According to PBEsol, A15 V$_3$Al has a maximum atom-resolved spin moment of 0.151 Bohr magnetons.

According to HSE06, KMnS2 (C2/c) has a maximum atom-resolved spin moment of 2.103 Bohr magnetons.

At the PBE level, Cu substituting for Mg (site 1 of 4) in Mg4GeSiO8 (Ima2) (1 in 8) shows a maximum atom-resolved spin moment of 0.606 Bohr magnetons.

At the PBE level, a $\mathrm{As_{In}}^{0}$ center (next to 1 As and 3 P) in In$_2$Ga$_3$PAs$_4$ (Cm) (calculated in a cell of 30 atoms) shows a maximum atom-resolved spin moment of 0.005 Bohr magnetons.

At the rev-vdW-DF2 level, a two-dimensional crystal of CdI2-type MnI$_2$ (3-layer stack) (remark: not the ground state) shows a maximum atom-resolved spin moment of 4.340 Bohr magnetons.

At the PBE level, a $\mathrm{Co_{Li}}^{0}$ center in LiScCoH$_5$ (P4/nmm) (calculated in a cell of 32 atoms) (remark: doubtful) shows a maximum atom-resolved spin moment of 1.902 Bohr magnetons.

At the r²SCAN level, a sheet of H2CrO2 (Cmc21) (2 layers) (remark: not the ground state) shows a maximum atom-resolved spin moment of 3.021 Bohr magnetons.

At the PBE level, a neutral Ga vacancy in CsGaS2-mC16 (C2/c) (32-atom cell) shows a maximum atom-resolved spin moment of 0.228 Bohr magnetons.